Calculated properties

- Sr2CoAl8 (space group P4/mmm): r2SCAN meta-GGA magnetic moment 0.00 μ_B/atom
- Ti6BN3 (space group P21/m): r2SCAN meta-GGA magnetic moment 0.00 μ_B/atom